* zinc-blende ZnS (F4̄3m), -2% biaxial strain in the (001) plane: PBEsol calculated direct band gap 2.102 eV [observed: unstrained ZnS (β, F-43m): band gap 3.54 eV (300 K)]